TiTaC2 (space group R-3m), N substituting for C, 1 in 14 by PET-OMat-S (machine-learned potential) → energy of substitution -1.29 eV